Calculated properties

Within rev-vdW-DF2, the polar Ab Bc configuration of parallel bilayer BN (under 2 GPa of vertical compressive stress, atomic planes lettered upward, capitals mark anions) (remark: not checked against measurements) is found to have a theoretical E_gap of 4.40 eV.
Within rev-vdW-DF2//r2SCAN+rVV10, the reaction Mo(C6H6)2 → C12H11Mo* + H* (by C-H scission) at a full inhibitor layer of (dimethylamino)trimethylsilane (bound by SiMe3(NMe2) → SiC5H14N* + ½ H2; 2.0 per nm²) on clean Mo(110) (1.54 nm² of surface per supercell) (remark: not checked against measurements; a structure isn't fully relaxed; the inhibitors move aside, over an unknown barrier) is found to have a reaction energy from the separated reactants to the adsorbed products of -0.55 eV.